Computed values

Within DFT (r2SCAN), the (311) surface of Hf3Al3N (Fd-3m) is found to have a surface energy of 2.0 J/m².

A (100)-oriented surface of tetragonal Cd1 Mg1 Se2 (P-4m2) was studied in band alignment in G0W0 (on r2SCAN's bands) (remark: from the mean of two faces 0.3 eV apart), where its ionisation energy by G0W0 equals 7.33 eV and its electron affinity by G0W0 at the most stable face equals 4.25 eV.

Within r2SCAN+rVV10, rhombohedral B1 Se1 Ta1 (R-3m) is found to have a formation energy of -0.9 eV per atom.

The silicon interstitial in tetragonal In2 S1 Sn1 (I-42d) was studied in the study of a defect (r2SCAN+rVV10, against HSE06's band edges), where its defect's formation energy in mid-gap, under the growth that favours it equals 1.66 eV and its interstitial's formation energy in mid-gap, from its element equals 1.66 eV.